We ran DD-PBE0 on interstitial Cl in amorphous InGaZnO4 (cooled at 270 K/ps) (at a site where it rests at charge -1 as a chloride ion, with Cl bonded to In at 2.58 Å, In at 2.71 Å, Fermi level at the conduction band minimum, against ½Cl2) (remark: a learned potential made the glass; not checked against measurements; one site in one model) and found that its formation energy (charge -1) is -2.01 eV.
When a Hf atom (bonded to 4 O, and to 2 O of the surface) of intact adsorbed Hf(OMe)4 on hydroxylated monoclinic HfO2(-111), with 2.3 terminal OH and 2.3 bridging OH per nm² (coverage 0.76 per nm²) is calculated with HSE06 ΔSCF on r²SCAN+rVV10 geometries (remark: its lab check passed, but had no case like this; its calibration, in a metal, may not carry over; a bond of the surface opens; less sure for a transition metal in a compound), the core-level Hf 4f7/2 binding energy (from the vacuum level of the adsorbate-free surface, calibrated to one measured line) is 21.44 eV.
When the band of the Si-O stretch of OH bonded to Si (mixed with the motion of the slab's own bonds; 3 modes per cell) on amorphous SiO$_2$ with 4.1 OH/nm² (supercell cross-section 1.5 nm²) is calculated with rev-vdW-DF2 (remark: one small patch, and a learned potential made the glass), the mean length of the stretching bonds is 1.640 Å.
When ruthenium is calculated with HSE (remark: not checked against measurements), the ballistic conductance per area (across the (0001) plane) is 1.68 ×10¹⁵ S/m², the ballistic conductance per area (across the (10-10) plane) is 1.40 ×10¹⁵ S/m², the ballistic conductance per area (across the (11-20) plane) is 1.45 ×10¹⁵ S/m², the ballistic conductance per area (across the (10-11) plane) is 1.61 ×10¹⁵ S/m² and the ballistic conductance per area (mean over all planes) is 1.61 ×10¹⁵ S/m².